Calculated properties

We ran r²SCAN on PbNiIO6 in P312 and found that its effective valence band density of states (300 K) is 5.5e+19 cm^-3, its spacing between the uppermost valence band and the next one of like spin is 0.46 eV and its energy offset to the valence-band maximum of the other spin channel is 0.48 eV.

When PbU2S5 in P21/c is calculated with r²SCAN, the effective valence band density of states (300 K) is 3.9e+20 cm^-3, the spacing between the uppermost valence band and the next one of like spin is 0.00 eV and the energy offset to the valence-band maximum of the other spin channel is 1.00 eV.

When triclinic Mn$_4$(P$_4$O$_{13}$)(PO$_4$)(P$_2$O$_7$) in P-1 is calculated with r2SCAN+U, the effective valence band density of states (300 K) is 1.2e+20 cm^-3, the spacing between the uppermost valence band and the next one of like spin is 0.11 eV and the energy offset to the valence-band maximum of the other spin channel is 0.62 eV.

When Na2TlCrCl8 in P2/m is calculated with r2SCAN+U+rVV10, the effective valence band density of states (300 K) is 4.3e+20 cm^-3, the spacing between the uppermost valence band and the next one of like spin is 0.18 eV and the energy offset to the valence-band maximum of the other spin channel is 0.31 eV.

When Rb2MnFeBr6 in C2/m is calculated with r2SCAN+U+rVV10, the effective valence band density of states (300 K) is 2.4e+20 cm^-3, the spacing between the uppermost valence band and the next one of like spin is 0.21 eV and the energy offset to the valence-band maximum of the other spin channel is 0.28 eV.

We ran r2SCAN+rVV10 on Na2LiNpBr6 in R3 and found that its effective valence band density of states (300 K) is 5.4e+20 cm^-3, its spacing between the uppermost valence band and the next one of like spin is 0.06 eV and its energy offset to the valence-band maximum of the other spin channel is 2.13 eV.

When MnGa2PuO8 in Cmmm is calculated with r²SCAN, the effective valence band density of states (300 K) is 5.4e+19 cm^-3, the spacing between the uppermost valence band and the next one of like spin is 0.16 eV and the energy offset to the valence-band maximum of the other spin channel is 0.45 eV.

We ran r2SCAN+U on orthorhombic Ca$_2$BiCrO$_6$ in Cmc2$_1$ and found that its effective valence band density of states (300 K) is 3.9e+20 cm^-3, its spacing between the uppermost valence band and the next one of like spin is 0.00 eV and its energy offset to the valence-band maximum of the other spin channel is 1.13 eV.

We ran r2SCAN+U on WP3O9 in Cc and found that its effective valence band density of states (300 K) is 2.5e+20 cm^-3, its spacing between the uppermost valence band and the next one of like spin is 0.00 eV and its energy offset to the valence-band maximum of the other spin channel is 2.68 eV.

When Ag3Fe(CN)6 in P-31m is calculated with r²SCAN, the effective valence band density of states (300 K) is 2.6e+20 cm^-3, the spacing between the uppermost valence band and the next one of like spin is 0.00 eV and the energy offset to the valence-band maximum of the other spin channel is 0.07 eV.

When trigonal BaAg$_2$MnV$_2$O$_8$ in P-3 is calculated with r2SCAN+U, the effective valence band density of states (300 K) is 8.9e+20 cm^-3, the spacing between the uppermost valence band and the next one of like spin is 0.00 eV and the energy offset to the valence-band maximum of the other spin channel is 0.69 eV.

We ran r2SCAN+U+rVV10 on RbCr2Cl6 in P-31m and found that its effective valence band density of states (300 K) is 9.5e+20 cm^-3, its spacing between the uppermost valence band and the next one of like spin is 1.77 eV and its energy offset to the valence-band maximum of the other spin channel is 2.82 eV.

We ran r2SCAN+U+rVV10 on CsNiIrBr6 in P312 and found that its effective valence band density of states (300 K) is 7.3e+20 cm^-3, its spacing between the uppermost valence band and the next one of like spin is 0.01 eV and its energy offset to the valence-band maximum of the other spin channel is 0.01 eV.

When triclinic C$_{20}$H$_{20}$Cl$_2$CoN$_4$O$_{10}$ in P-1 is calculated with r2SCAN+rVV10, the effective valence band density of states (300 K) is 8.1e+20 cm^-3, the spacing between the uppermost valence band and the next one of like spin is 0.03 eV and the energy offset to the valence-band maximum of the other spin channel is 0.39 eV.

We ran r2SCAN+rVV10 on orthorhombic KAuNpSe$_3$ in Cmcm and found that its effective valence band density of states (300 K) is 6.4e+19 cm^-3, its spacing between the uppermost valence band and the next one of like spin is 0.11 eV and its energy offset to the valence-band maximum of the other spin channel is 0.01 eV.

When ZnV3O8 in P21/m is calculated with r2SCAN+U, the effective valence band density of states (300 K) is 6.6e+20 cm^-3, the spacing between the uppermost valence band and the next one of like spin is 0.00 eV and the energy offset to the valence-band maximum of the other spin channel is 1.88 eV.

When trigonal Ba$_3$Al$_2$UO$_8$ in P-3m1 is calculated with r2SCAN+U, the effective valence band density of states (300 K) is 2.5e+20 cm^-3, the spacing between the uppermost valence band and the next one of like spin is 0.30 eV and the energy offset to the valence-band maximum of the other spin channel is 2.00 eV.

When tetragonal Y$_3$Fe$_4$GaO$_{12}$ in I-42d is calculated with r2SCAN+U, the effective valence band density of states (300 K) is 1.6e+20 cm^-3, the spacing between the uppermost valence band and the next one of like spin is 0.00 eV and the energy offset to the valence-band maximum of the other spin channel is 0.07 eV.

We ran r²SCAN on Tl4MnPu3O12 in Im-3m and found that its effective valence band density of states (300 K) is 3.7e+19 cm^-3, its spacing between the uppermost valence band and the next one of like spin is 0.20 eV and its energy offset to the valence-band maximum of the other spin channel is 0.50 eV.

When orthorhombic In$_2$VO$_5$ in Pna2$_1$ is calculated with r2SCAN+U, the effective valence band density of states (300 K) is 2.3e+20 cm^-3, the spacing between the uppermost valence band and the next one of like spin is 0.00 eV and the energy offset to the valence-band maximum of the other spin channel is 1.86 eV.

When rhombohedral Sr$_3$CaIrO$_6$ in R-3c is calculated with r²SCAN, the effective valence band density of states (300 K) is 1.6e+20 cm^-3, the spacing between the uppermost valence band and the next one of like spin is 0.01 eV and the energy offset to the valence-band maximum of the other spin channel is 0.17 eV.

We ran r2SCAN+U on monoclinic MnPaTiO$_6$ in C2/c and found that its effective valence band density of states (300 K) is 1.2e+20 cm^-3, its spacing between the uppermost valence band and the next one of like spin is 0.00 eV and its energy offset to the valence-band maximum of the other spin channel is 0.01 eV.

We ran r2SCAN+rVV10 on C28H20CuN6O8S2 in P-1 and found that its effective valence band density of states (300 K) is 4.6e+20 cm^-3, its spacing between the uppermost valence band and the next one of like spin is 0.06 eV and its energy offset to the valence-band maximum of the other spin channel is 0.03 eV.

When rhombohedral BiNi$_2$FeO$_6$ in R3 is calculated with r2SCAN+U, the effective valence band density of states (300 K) is 1.7e+20 cm^-3, the spacing between the uppermost valence band and the next one of like spin is 0.00 eV and the energy offset to the valence-band maximum of the other spin channel is 0.09 eV.